r²SCAN run on ordered Sn1.5Si1.5Pb (No. 156), at a pressure of 2 GPa finished: volume strain ε_V = -3.666 %